Simulation summary

Within GFN1-xTB (tight binding), wurtzite Si₀.₅Ge₀.₅ [P6₃mc] (-3.6% uniaxial strain along [0001], other dimensions held) is found to have a lowest optical phonon frequency at Γ (imaginary shown as negative) of 53.05 cm^-1.
Within PET-OMat-S+D3(BJ) (machine-learned potential), HfSSe [P3̄m1] (at 8 GPa) is found to have a lowest optical phonon frequency at Γ (imaginary shown as negative) of 44.33 cm^-1.
Within r2SCAN meta-GGA, InGaO₃ [R3c] (+3% uniaxial strain along [0001]) is found to have a lowest optical phonon frequency at Γ (imaginary shown as negative) of 134.0 cm^-1.
ZnSiN₂ [R3m] was studied in DFT (PBEsol), where its lowest optical phonon frequency at Γ (imaginary shown as negative) equals 165.2 cm^-1.
Within DFT-LDA, NiCuAl2 [Cmmm] is found to have a lowest optical phonon frequency at Γ (imaginary shown as negative) of 73.53 cm^-1.
Within MACE-MPA-0 (machine-learned potential), Li2AgAs [Cmcm] is found to have a lowest optical phonon frequency at Γ (imaginary shown as negative) of 34.73 cm^-1.
Nb₄Te₃ [R3̄m] was studied in PET-OMat-S (machine-learned potential), where its lowest optical phonon frequency at Γ (imaginary shown as negative) equals -42.04 cm^-1.
Within DFT (PBEsol), Ba4Ta2O9 [P63/m] (-2.4% biaxial strain in the (0001) plane) is found to have a lowest optical phonon frequency at Γ (imaginary shown as negative) of 35.64 cm^-1.